{"formula": "Cu2ZrP2", "sg": "P-3m1", "case": "(0001) surface, 6.1 Å film", "xc": "vdW-DF-C09", "remark": "doubtful: it includes the strain energy of another functional's geometry", "surface formation energy [J/m^2]": 1.19}
{"formula": "FeCeSi(100)", "sg": "P4/nmm", "case": "4.0 Å film", "xc": "PET-OMat-S (machine-learned potential)", "surface formation energy [J/m^2]": 1.26}